crystal; symmetry; case; theory; remark; result; lab value
NaAu3ZrTe4; P-42m; -3.6% biaxial strain in the (100) plane, other dimensions held; mTASK; doubtful; hole mass (harmonic mean over directions) 0.523 m_e; -
C₅H₁₁NO₂; P2₁/c; at p = 4 GPa; r2SCAN+D3(BJ)-ATM; doubtful; hole mass (harmonic mean over directions) 3.313 m_e; -
BaSrRhH5; Imm2; -; r2SCAN; doubtful; hole mass (harmonic mean over directions) 1.814 m_e; -
SnCdO2; P21/m; -; r2SCAN; -; hole mass (harmonic mean over directions) 0.872 m_e; -
SrSbVO₅; P-1; biaxially strained by -3% in the (100) plane; PBEsol; -; "hole mass (harmonic mean over directions) 1.680 m_e; energy relative to the unstrained cell 8.137 meV/atom; mean in-plane stress, positive in tension -2.758 GPa"; -
CuPS3; P42/mnm; at 2 GPa; LDA; -; hole mass (harmonic mean over directions) 1.143 m_e; -
LaScSe₃; P2₁/m; -; PBEsol; -; "hole mass (harmonic mean over directions) 0.380 m_e; shear modulus (Hill average) 24.41 GPa; Young's modulus (Hill average) 63.16 GPa; Poisson's ratio (Hill average) 0.294; longitudinal speed of sound in a polycrystal 3.951 km/s"; -
Ni₄SrBa₃O₈; Imm2; uniaxially strained by -0.5% along [001]; r2SCAN; doubtful; hole mass (harmonic mean over directions) 1.338 m_e; -
CdBeSi₂As₄; I-4; -; r2SCAN; -; hole mass (harmonic mean over directions) 0.224 m_e; -
C₄H₇I₂NS₂; Cc; at p = 2.5 GPa; rVV10; doubtful; hole mass (harmonic mean over directions) 2.459 m_e; -
NbTl₂O₃F; I4mm; -; LAK; -; hole mass (harmonic mean over directions) 1.728 m_e; -
Ba₄SbTe₂I; P2; -; r2SCAN; -; "hole mass (harmonic mean over directions) 0.471 m_e; energy relative to the I4/mmm order -2.082 meV/atom"; -
gamma-gallium(II) selenide; R3m; uniaxially strained by +0.5% along [11-20]; HLE17; -; hole mass (harmonic mean over directions) 0.465 m_e; GaSe (phase not stated): hole mass = 0.5 m_e (density-of-states, approximate value, p-type, Hall constant)
ScSeF; Pmmn; -; HSE06+D3; doubtful; hole mass (harmonic mean over directions) 0.459 m_e; -
C4H5N3O2; P1; at 4 GPa; vdW-DF-cx; -; hole mass (harmonic mean over directions) 1.578 m_e; -
GaInSrO₄; Imma; constrained to the BaInGaO₄ lattice; PBEsol; doubtful; hole mass (harmonic mean over directions) 3.088 m_e; -
carbon dioxide (CO₂); Pa-3; at p = 1 GPa; LDA; doubtful; hole mass (harmonic mean over directions) 3.337 m_e; -
SnZnNa₂Se₄; I-42m; -; MS-PBEl; -; hole mass (harmonic mean over directions) 0.698 m_e; -
lithium ytterbium oxide (LiYbO₂); I4₁/amd; -; PBEsol; doubtful; hole mass (harmonic mean over directions) 0.853 m_e; -
Lu₄Y₃GdO₁₂; Pm; -; r2SCAN; -; "hole mass (harmonic mean over directions) 1.043 m_e; largest spin moment on one atom 6.915 μB"; -
SnPb₅S₃Te₃; P3m1; +2.4% [0001] uniaxial strain, lateral dimensions fixed; PBEsol; doubtful: the gap is so narrow that the bands may be inverted; hole mass (harmonic mean over directions) 0.217 m_e; -
BaMgF4; Cmcm; +2% uniaxial strain along [010]; PBEsol; doubtful: two programs disagree under PBEsol; hole mass (harmonic mean over directions) 6.180 m_e; -
C12H10CuN12; P-1; -0.75% biaxial strain in the (001) plane; r2SCAN+D3(BJ); doubtful; hole mass (harmonic mean over directions) 3.667 m_e; -
inverse spinel magnesium orthotitanate; Imma; biaxially strained by -1.5% in the (001) plane; PBEsol; doubtful; hole mass (harmonic mean over directions) 1.783 m_e; -